Simulation summary

amorphous SnO2, reaction Sn-O + H2O → Sn-OH + H-O of one molecule with one Sn-O bond, at one 2.04 Å bond picked as typical, with the attacked Sn bonded to 7 O, and the leaving O to 3 Sn at angles of 109° and 133° to the bond, before the molecule comes by r²SCAN+rVV10 (remark: a learned potential made the glass) -> QTAIM charge of the attacked Sn center 2.57 e, Bader charge on the leaving O atom -1.26 e